Calculated properties

Task: estimate the GGA-PBEsol result for SrWPO2 (P4/mmm) (at 4 GPa).
Answer: electronic density of states near the Fermi level (within about 0.2 eV) 0.253 states/eV per atom

Q: What does PBEsol+SOC give for ordered Co2Ge0.5Si0.5 (#123) (cell parameters taken from Pt4GeSi)?
A: The electronic density of states near the Fermi level (within about 0.2 eV) is 1.960 states/eV per atom, the largest single-site spin moment (m_max) is 0.899 μ_B and the largest orbital moment magnitude on any atom is 0.080 μ_B.

Q: What does GGA-PBEsol give for CrCoFe6 (#139) (remark: doubtful)?
A: The electronic density of states near the Fermi level (within about 0.2 eV) is 0.911 states/eV per atom, the spin polarization near E_F is -44.04 %, the largest single-site spin moment (m_max) is 2.325 μ_B, the MCA energy (positive for easy-axis anisotropy) is -0.009 meV per atom, the magnetocrystalline anisotropy energy density (positive for an easy axis) is -0.140 MJ/m³ and the orbital moment m_orb of the most strongly magnetic element is 0.045 μ_B.

Q: What does r²SCAN give for L10 AuCu (#123) (ε_[110] = +1.6%, uniaxial)?
A: The electronic density of states near the Fermi level (within about 0.2 eV) is 0.287 states/eV per atom, the total energy per atom referenced to zero strain is 0.517 meV per atom and the axial stress under uniaxial loading (tensile positive) is -0.080 GPa.

Task: estimate the r²SCAN result for Zr6GaP2 (#189) (remark: doubtful: the average over energy may be far from the value at the Fermi level itself, and can even change the other way).
Answer: electronic density of states near the Fermi level (within about 0.2 eV) 0.301 states/eV per atom

Task: estimate the TASK result for HfTiMoCo (P4mm).
Answer: electronic density of states near the Fermi level (within about 0.2 eV) 0.735 states/eV per atom, average Fermi velocity 3.996 10⁵ m/s and spin polarization near E_F 0.16 %

Q: What does GGA-PBEsol give for CdPt4PdSb (#123)?
A: The electronic density of states near the Fermi level (within about 0.2 eV) is 0.387 states/eV per atom.

Task: estimate the HISS result for Mn2Ni4PtPd (#47).
Answer: electronic density of states near the Fermi level (within about 0.2 eV) 0.212 states/eV per atom, spin polarization near E_F -25.81 % and largest single-site spin moment (m_max) 4.451 μ_B

Task: estimate the LDA result for GaB2As2Sb (#44).
Answer: electronic density of states near the Fermi level (within about 0.2 eV) 0.101 states/eV per atom

Q: What does HSE give for BaYTi2O6 (#123)?
A: The electronic density of states near the Fermi level (within about 0.2 eV) is 0.164 states/eV per atom.

Task: estimate the WC result for Pt5CuP (P4/mmm) (-1.2% uniaxial strain along [100]).
Answer: electronic density of states near the Fermi level (within about 0.2 eV) 0.776 states/eV per atom

Task: estimate the vdW-DF-C09 result for Ir2RhCo4Ni (#123).
Answer: electronic density of states near the Fermi level (within about 0.2 eV) 1.602 states/eV per atom, spin polarization near E_F -7.55 % and largest single-site spin moment (m_max) 0.827 μ_B

Task: estimate the r2SCAN-L result for InGaAlP3 (#107) (cell parameters taken from InGaAlAs3).
Answer: electronic density of states near the Fermi level (within about 0.2 eV) 0.336 states/eV per atom

Q: What does GGA-PBEsol give for Fe3Pd3Pt2Ni2 (Pm) (on the lattice of Fe3Co3Pt2Ni2)?
A: The electronic density of states near the Fermi level (within about 0.2 eV) is 0.894 states/eV per atom, the spin polarization near E_F is -50.09 % and the largest single-site spin moment (m_max) is 2.834 μ_B.

Q: What does MS2 give for Sc2InS (R-3m)?
A: The electronic density of states near the Fermi level (within about 0.2 eV) is 0.485 states/eV per atom and the average Fermi velocity is 4.092 10⁵ m/s.

Task: estimate the rev-vdW-DF2 result for Ta2SnS4Se2 (#156) (biaxial ε_∥ = +1.2%, (0001) plane).
Answer: electronic density of states near the Fermi level (within about 0.2 eV) 0.785 states/eV per atom, total energy per atom referenced to zero strain 2.777 meV per atom and mean in-plane stress σ_∥ (positive = tensile) 1.669 GPa